| formula | space group | case | functional | strain energy Es [meV atom⁻¹] | longitudinal stress in uniaxial tension (+) or compression (−) [GPa] |
|---|---|---|---|---|---|
| tetragonal HfTiSi2S8 | I-4m2 | -2.25% uniaxial strain along [100], other dimensions held | GGA-PBEsol | 5.179 | -3.901 |